First-principles data

Calculations on the MgCoAs (110) surface (Pnma) (8.4 Å thick film) with DFT (r2SCAN) (remark: doubtful) yield an E_surf of 1.26 J m⁻². Calculations on the VCo8 (110) surface (I4/mmm) (5.2 Å thick film) with DFT (r2SCAN) (remark: doubtful) yield an E_surf of 2.48 J m⁻². With PET-OMAD-S (machine-learned potential), we obtain for the BaAu3Ge (100) surface (I4mm) (11.9 Å thick film) an E_surf of 0.67 J m⁻². With DFT-PBEsol, we obtain for the CrIr3 (0001) surface (P63/mmc) (4.3 Å thick film) an E_surf of 2.84 J m⁻².